Crystal  Space group  Functional  Volume [Å³ per atom]
hexagonal Sc2Fe3Si  P63/mmc, No. 194  DFT-PBEsol  13.5
Ti2RuO6  P21/c  r²SCAN+U  10.5
CaMnHf2Se6  C2/m  DFT-r2SCAN  25.6
orthorhombic NaBe4N3  Cmcm, No. 63  DFT-r2SCAN  7.9